DFT results

At the r2SCAN level, Sr2LuBiO6 [P21/c] shows a formation energy per atom of -2.67 eV per atom.